Calculated properties

revPBE gives Mn6Mg2CN (P4/mmm, tetragonal) (remark: doubtful: it includes the strain energy of another functional's geometry) a formation energy from the elements of -0.07 eV/atom. PET-OMat-S (machine-learned potential) gives Nb5As6 (P63/mcm, hexagonal) an isotropic shear modulus μ (Hill approximation) of 44.33 GPa, a polycrystalline Young's modulus (Hill) of 114.1 GPa, an elastic modulus C11 of 144.2 GPa, an elastic modulus C12 of 68.21 GPa, an elastic modulus C13 of 67.87 GPa and an elastic modulus C33 of 113.7 GPa. DFT (PBE) predicts that Co3PtSi4 (R3) (+1% uniaxial strain along [0001]) has a mean strain normal to the load axis of -0.322 %. revPBE gives ScIn3B3 (R3m) (+3% biaxial strain in the (0001) plane) an average DOS within approximately ±0.2 eV of the Fermi level of 0.384 states/eV per atom. WC predicts that TiTa (Cmmm, orthorhombic) (remark: doubtful: it includes the strain energy of another functional's geometry) has an energy relative to the P-6m2 phase of -98.34 meV/atom. DFT-LDA predicts that a nanosheet of HfZr2S6 (+3% in-plane uniaxial strain perpendicular to the shortest lattice vector, other dimensions fixed) has an ionization energy of 6.54 eV. DFT (PBEsol) gives In2GaAlO6 (P-6m2, hexagonal) ((0001)-plane biaxial strain: +3.6%) a lattice strain perpendicular to the (0001) planes of -3.406 %. GW (G₀W₀@PBE) predicts that RuSe2 (Pnnm, orthorhombic) has a theoretical band gap of 0.61 eV. As measured, RuSe2 (Pa-3) has a band gap of 0.9 eV. rigid-ion Morse (force field) gives MgZnO2 (Cm, monoclinic) (44% unlike-species pairs, Cm ordering) a ΔE relative to the Cm ordered structure (56% unlike pairs) of 0.503 meV/atom. DFT (PBEsol) gives Mg2ZnO3 (I4/mmm) (+1.5% biaxial strain in the (001) plane, other dimensions held) an average nearest-neighbor distance ⟨d_NN⟩ of 2.107 Å, a minimum distance from Mg to its nearest neighbors of 2.095 Å and a largest Mg–ligand distance in the first coordination shell of 2.151 Å. DFT (PBE) predicts that Sc5Al2N7 (R-3m, rhombohedral) (ε_[0001] = -2%, uniaxial) has a lattice constant a of 3.130 Å, a unit-cell edge length c of 52.09 Å, a density of 4.248 g/cm3, an average nearest-neighbor distance ⟨d_NN⟩ of 2.178 Å, a minimum distance from Sc to its nearest neighbors of 2.220 Å and a largest Sc–ligand distance in the first coordination shell of 2.224 Å. DFT (PBE) predicts that Mg2FeB6 (C2/m, monoclinic) has a density of 3.521 g/cm3, an average nearest-neighbor distance ⟨d_NN⟩ of 1.948 Å, a lattice constant a of 8.546 Å, a lattice constant b of 3.017 Å, a unit-cell edge length c of 6.218 Å and a β (conventional cell) of 95.05 degrees.